Relaxed structures from a DFT study of the aqueous cleavage of the Sn-O bond of Sn(OH)3-OSn(OH)3 (a cluster model of SnO2) by acetic acid; 3 further explicit waters

They can include metastable forms and fragments. Learned potentials proposed many of the starting structures.

An intermediate (2 C, 16 H, 12 O and 2 Sn atoms, singlet), relaxed in B3LYP-D4 in a continuum of water:
32
pbc="F F F"
O -0.685 2.724 0.149
Sn 0.913 1.735 0.794
O 2.758 2.434 1.061
O 0.376 1.91 2.754
O 0.861 -0.318 0.904
Sn 0.644 -1.948 -0.469
O 1.454 -3.208 0.857
O 2.15 -1.029 -1.479
O 0.264 -3.456 -1.75
O -1.466 -1.947 0.342
C -1.852 -1.089 -0.509
C -3.228 -0.516 -0.494
O -0.986 -0.697 -1.366
O 1.576 1.467 -1.267
O -0.742 1.751 -2.548
O 0.356 -0.695 3.488
H -0.834 2.6 -0.809
H 2.878 2.696 1.989
H -0.502 2.315 2.836
H 1.812 -2.739 1.627
H 2.262 -1.389 -2.374
H -0.284 -3.151 -2.491
H 0.698 -0.603 1.853
H -3.921 -1.171 0.048
H -3.575 -0.33 -1.519
H -3.171 0.455 0.026
H 0.824 1.621 -1.904
H 1.888 0.51 -1.439
H -1.019 0.836 -2.32
H -0.914 1.873 -3.494
H 1.129 -0.935 4.022
H 0.337 0.295 3.481

An intermediate (2 C, 16 H, 12 O and 2 Sn atoms, singlet), relaxed in B3LYP-D4 in a continuum of water:
32
pbc="F F F"
O 3.051 -0.261 -0.934
Sn 2.048 1.276 -0.046
O 0.744 2.766 0.913
O 3.614 2.28 0.755
O 0.215 0.222 -0.308
Sn -1.465 -0.199 0.888
O 2.101 0.229 1.885
O -0.149 -0.899 2.275
O -1.601 1.809 1.139
O -1.663 -2.099 -0.252
C -2.357 -1.551 -1.177
C -2.895 -2.358 -2.31
O -2.577 -0.303 -1.07
O 1.862 2.228 -1.818
O -3.161 -0.549 1.93
O 1.03 -1.542 -2.183
H 3.538 -0.788 -0.282
H -0.223 2.461 1.078
H 3.949 2.93 0.117
H 1.219 -0.229 2.145
H -3.343 -1.5 1.984
H -2.16 2.057 1.892
H 2.375 0.784 2.634
H -2.127 -3.06 -2.665
H -3.241 -1.711 -3.124
H -3.743 -2.951 -1.93
H 1.093 3.108 1.753
H 1.228 2.958 -1.755
H 0.906 -2.448 -1.863
H -0.537 -0.949 3.163
H 1.905 -1.25 -1.816
H 0.363 -0.461 -1.018

An intermediate (2 C, 16 H, 12 O and 2 Sn atoms, singlet), relaxed in B3LYP-D4 in a continuum of water:
32
pbc="F F F"
O -2.657 0.161 -0.127
Sn -1.656 -1.562 0.437
O -0.305 -3.37 0.863
O -3.25 -2.792 0.673
O 0.216 -0.595 0.07
Sn 0.923 0.778 -1.339
O -0.995 1.767 -1.097
O 1.249 2.195 -2.724
O 2.691 -0.164 -1.583
O 1.592 0.59 1.959
C 1.817 1.715 1.478
C 2.391 2.829 2.314
O 1.58 2.03 0.24
O -1.504 -1.189 2.423
O -0.059 -0.514 -2.794
O -1.429 -2.183 -1.507
H -1.74 1.145 -0.699
H 0.434 -3.467 0.237
H 0.101 -3.339 1.747
H -2.272 -2.458 -1.899
H -0.593 -0.037 -3.451
H -3.144 0.55 0.617
H -1.342 2.166 -1.913
H 3.339 3.166 1.867
H 2.559 2.501 3.346
H 1.7 3.686 2.3
H 2.106 2.055 -3.156
H -0.897 -0.455 2.607
H -0.678 -1.223 -2.342
H -3.625 -2.7 1.563
H 2.746 -0.949 -1.016
H 0.702 -0.338 0.905

An intermediate (2 C, 16 H, 12 O and 2 Sn atoms, singlet), relaxed in B3LYP-D4 in a continuum of water:
32
pbc="F F F"
O -1.293 -2.188 -1.638
Sn -1.183 -2.306 0.404
O -1.207 -4.327 0.356
O -0.678 -2.037 2.347
O -0.851 0.101 0.235
Sn 0.191 1.327 -1.411
O -1.444 2.468 -1.147
O 1.026 2.477 -2.831
O -0.907 0.021 -2.73
O 0.627 1.074 1.975
C 1.302 1.987 1.444
C 2.242 2.823 2.267
O 1.249 2.275 0.188
O -3.129 -1.756 0.495
O 1.55 -0.194 -1.391
O 0.986 -2.19 0.087
H -0.717 -2.846 -2.06
H -1.067 -4.692 1.243
H -1.766 0.39 -2.997
H 1.26 -1.387 -0.499
H 2.434 0.144 -1.173
H -1.093 -0.922 -2.297
H -1.368 3.288 -1.661
H 3.266 2.687 1.887
H 2.195 2.542 3.326
H 1.985 3.886 2.144
H 1.818 2.056 -3.203
H -3.41 -1.633 1.416
H 1.483 -2.11 0.919
H -1.468 -1.861 2.884
H -1.748 0.467 0.355
H -0.283 0.436 1.066

The products' complex (2 C, 16 H, 12 O and 2 Sn atoms, singlet), relaxed in B3LYP-D4 in a continuum of water:
32
pbc="F F F"
O -1.144 1.985 1.1
Sn 0.086 1.533 2.845
O -1.53 1.763 4.04
O 0.78 3.429 2.759
O -0.585 -0.518 2.49
Sn -0.331 -1.053 -1.259
O 1.111 0.381 -0.975
O 0.317 -1.843 0.51
O -1.623 -2.544 -1.727
O 1.103 -2.084 -2.657
C 0.687 -1.414 -3.656
C 1.234 -1.636 -5.028
O -0.24 -0.562 -3.445
O 1.613 1.081 1.382
O -1.744 0.312 -0.7
O 1.35 0.864 4.27
H -1.385 1.27 0.388
H -2.27 2.153 3.548
H 0.279 3.995 3.367
H 1.01 1.138 -1.573
H -2.634 -0.068 -0.622
H -2.284 -2.649 -1.025
H 2.277 0.45 1.706
H 1.194 -0.708 -5.613
H 0.594 -2.384 -5.525
H 2.257 -2.03 -4.979
H 0.04 -2.768 0.61
H 1.37 0.801 0.403
H -1.552 -0.609 2.464
H -0.208 -1.052 1.69
H -0.848 2.777 0.622
H 1.078 -0.008 4.593

The reactants' complex (2 C, 16 H, 12 O and 2 Sn atoms, singlet), relaxed in B3LYP-D4 in a continuum of water:
32
pbc="F F F"
O 1.423 -0.975 -2.093
Sn 1.834 0.712 -0.751
O 3.639 0.707 -1.649
O 1.012 1.849 -2.474
O -0.17 0.544 -0.181
Sn -1.998 0.04 -1.166
O -1.022 -1.651 -1.72
O 2.234 -0.67 0.708
O -2.949 0.056 0.588
O 0.887 -1.522 2.668
C -0.202 -0.885 3.013
C -0.878 -1.419 4.24
O -0.636 0.092 2.386
O -1.548 1.668 -2.279
O -3.683 -0.281 -2.246
O 2.145 2.427 0.276
H 1.593 -0.787 -3.031
H 4.155 1.481 -1.375
H -0.008 1.86 -2.482
H 0.463 -1.323 -2.026
H 3.181 -0.738 0.907
H -2.331 0.081 1.344
H -4.256 -0.932 -1.809
H -1.859 -0.95 4.377
H -0.241 -1.201 5.114
H -0.978 -2.512 4.17
H 1.381 -1.115 1.848
H -2.116 1.745 -3.063
H 1.304 2.777 -2.477
H -0.232 0.391 0.802
H 1.357 2.673 0.786
H -1.502 -2.139 -2.408
